Calculated properties

Calculations on Ru-segregated Mo(110)/3C-SiC(111) coincidence interface, Si-terminated (1 solute per 0.84 nm², 6:5 surface unit cell match, twist angle 19.5°, SiC strain 2.3% and 0.2%) with RPBE (remark: the same calculation in r2SCAN missed its lab check; an idealized interface, with no sites tried inside the SiC) yield a change in ideal work of separation per segregant atom, Rice-Wang thermodynamic model, segregant on the Mo fracture surface (negative if embrittling) of -0.21 eV.
Calculations on gallium at the coincidence-lattice interface of molybdenum (110) with the (0001) face of β-phase Si₃N₄ (1 solute per 1.05 nm², 15:2 surface unit cell match, twist angle 19.5°, Si₃N₄ strain 3.6% and 1.5%) with r2SCAN (remark: this method missed its lab check; an idealized interface, with no sites tried inside the Si3N4; the fracture surfaces are metastable; may not be fully relaxed; the parted face has a broken bond, near which the guest sits; includes a transfer of charge that parted faces wouldn't have) yield a ΔW_sep per solute atom (Rice-Wang), solute on the Si₃N₄ fracture surface, negative for embrittlement of -1.40 eV and a ΔW_sep (solute on the Si₃N₄ fracture surface) of -0.21 J/m2.
Calculations on Ni at the Σ13 (31-40)[0001] STGB in hcp Ru (one solute per 0.83 nm² of boundary area) with RPBE (remark: only its sign in r2SCAN was checked against measurements; the host has moments that may be an artifact) yield a Δ(2γ_int) per solute atom in the Rice-Wang model, solute at its most stable site on either fracture surface (negative = embrittling) of -0.34 eV.
With RPBE, we obtain for Al on the Mo site at the coincidence interface between tetragonal MoSi₂(110) and N-terminated TaN(0001) in the WC structure (1 solute per 0.71 nm², 4:9 surface unit cell match, twist angle 0.1°, TaN strain 2.8% and 2.5%) (remark: the same calculation in r2SCAN missed its lab check; an idealized interface, with no sites tried inside the TaN; a lower, rearranged form isn't counted; the fracture surfaces are metastable) a ΔW_sep per solute atom (Rice-Wang), solute on the MoSi₂ fracture surface, negative for embrittlement of -0.20 eV.
With PBEsol, we obtain for C_Si at the coincidence-site interface between C54 TiSi₂(001) and TiN(111) terminated by Ti (one solute atom in 1.38 nm², cells matched 7:19 at the surfaces, in-plane twist 4.2°, TiN strains -3.1% and -3.6%, abc setting ordered shortest to longest) (remark: the same calculation in r2SCAN missed its lab check; an idealized interface, with no sites tried inside the TiN; the host has moments that may be an artifact; the interface was relaxed in a higher electronic state; the fracture surfaces are metastable; the conductor would break within itself first) a ΔW_sep per solute atom (Rice-Wang), solute on the TiSi₂ fracture surface, negative for embrittlement of -0.96 eV.
Calculations on Zr occupying Cu sites at the (211) twin boundary of θ-CuAl₂ (one solute per 0.74 nm² of boundary area) with r2SCAN (remark: not checked against measurements; a lower, rearranged form isn't counted; may depend strongly on the coverage) yield a Rice-Wang strengthening energy per solute atom (positive = strengthening, negative = embrittling), solute left at its as-cleaved site of 0.21 eV, a W_sep(segregated) − W_sep(clean), as-cleaved solute position of 0.05 J/m2 and a surface binding energy of the solute with respect to a substitutional site in bulk CuAl₂, solute left in place on cleavage, negative for binding of -1.02 eV.
With RPBE, we obtain for C54 TiSi₂ with Co substituted on Si sites at the (101) twin boundary (0.80 nm² of boundary area per solute atom, cell axes in order of increasing length a, b, c) (remark: not checked against measurements) a Δ(2γ_int) per solute atom in the Rice-Wang model, solute at its most stable site on either fracture surface (negative = embrittling) of -0.60 eV.
With r²SCAN+rVV10, we obtain for W on the Cu sublattice at the coincidence-matched interface of Al-terminated θ-CuAl₂(001) and bilayer graphene (1 solute per 1.08 nm², 3:20 surface-cell coincidence, twist 15°, graphene strain 3.5% and -0.4%) (remark: the same calculation in r2SCAN missed its lab check; an idealized interface, with no sites tried inside the graphene) a ΔW_sep per solute atom (Rice-Wang), solute on the CuAl₂ fracture surface, negative for embrittlement of -0.05 eV and a ΔW_sep (solute on the CuAl₂ fracture surface) of -0.01 J/m2.
With PBEsol, we obtain for a Mo_Co substitutional defect at the Σ5 (310)[001] symmetric tilt GB in CoSi₂ (fluorite) (one solute per 0.89 nm² of boundary area) (remark: not checked against measurements; a lower, rearranged form isn't counted; the fracture surfaces are metastable) a Δ(2γ_int) per solute atom in the Rice-Wang model, solute at its most stable site on either fracture surface (negative = embrittling) of -0.55 eV.
With PBEsol, we obtain for Ag segregated to the coincidence interface between Ru(0001) and Ta-terminated TaN(0001) in the WC structure (1 solute per 1.01 nm², 16:13 surface unit cell match, twist angle 13.9°, TaN strain 2.2% and 2.2%) (remark: the same calculation in r2SCAN missed its lab check; an idealized interface, with no sites tried inside the TaN; the conductor would break within itself first) a change in ideal work of separation per segregant atom, Rice-Wang thermodynamic model, segregant on the Ru fracture surface (negative if embrittling) of -1.00 eV.
Calculations on Cl-doped Σ9 (114)[1-10] symmetric tilt grain boundary in bcc W (one solute per 0.85 nm² of boundary area) with PBEsol (remark: only its sign in r2SCAN was checked against measurements) yield a Δ(2γ_int) per solute atom in the Rice-Wang model, solute at its most stable site on either fracture surface (negative = embrittling) of -4.17 eV.
With r2SCAN, we obtain for Nb at the Ru(0001)/TiN(111) coincidence interface with Ti-terminated TiN (1 solute per 1.01 nm², 16:13 surface unit cell match, twist angle 13.9°, TiN strain 0.3% and 0.3%) (remark: this method missed its lab check; an idealized interface, with no sites tried inside the TiN; the conductor would break within itself first) a change in ideal work of separation per segregant atom, Rice-Wang thermodynamic model, segregant on the Ru fracture surface (negative if embrittling) of -0.39 eV and a change in work of separation per unit area (solute on the Ru fracture surface) of -0.06 J/m2.
Calculations on S-segregated Mo(110)/wz-AlN(000-1) coincidence interface, N-terminated (1 solute per 0.84 nm², 6:5 surface unit cell match, twist angle 19.5°, AlN strain 1.4% and -0.6%) with r2SCAN (remark: this method missed its lab check; an idealized interface, with no sites tried inside the AlN; includes a transfer of charge that parted faces wouldn't have) yield a ΔW_sep per solute atom (Rice-Wang), solute on the AlN fracture surface, negative for embrittlement of -0.27 eV and a ΔW_sep (solute on the AlN fracture surface) of -0.05 J/m2.
With PBEsol, we obtain for nickel segregated at the Rh(111)∥TiN(001) coincidence interface (1 solute per 1.00 nm², 16:11 surface unit cell match, twist angle 4.3°, TiN strain 2.4% and -0.8%) (remark: the same calculation in r2SCAN missed its lab check; an idealized interface, with no sites tried inside the TiN) a change in ideal work of separation per segregant atom, Rice-Wang thermodynamic model, segregant on the Rh fracture surface (negative if embrittling) of 0.12 eV.
Calculations on Ti on Ni sites at the coincidence-matched bcc Ta(110)/NiAl(110) interface (area per solute 0.70 nm², surface cell ratio 2:3, relative rotation 0°, residual Ta strain 0.1% / 0.1%) with PBEsol (remark: the same calculation in r2SCAN missed its lab check; an idealized interface, with no sites tried inside the Ta; the conductor would break within itself first) yield a change in ideal work of separation per segregant atom, Rice-Wang thermodynamic model, segregant on the Ta fracture surface (negative if embrittling) of 0.91 eV.
Calculations on Co on the Al site at the coincidence interface between RuAl(110) and Ta-terminated TaN(0001) in the WC structure (1 solute per 1.51 nm², 6:10 surface unit cell match, twist angle 24.7°, TaN strain 1.6% and -0.5%) with r2SCAN (remark: this method missed its lab check; an idealized interface, with no sites tried inside the TaN; its electronic state is unsure; the host has moments that may be an artifact; the conductor would break within itself first) yield a ΔW_sep per solute atom (Rice-Wang), solute on the RuAl fracture surface, negative for embrittlement of 0.12 eV and a ΔW_sep (solute on the RuAl fracture surface) of 0.01 J/m2.